- ZrPt6Al [P4/mmm]: r²SCAN minimum platinum–aluminum bond distance d$_{min}$ 2.76 angstrom, Pt–Pt nearest-neighbor distance 2.76 angstrom, minimum zirconium–platinum bond distance d$_{min}$ 2.81 angstrom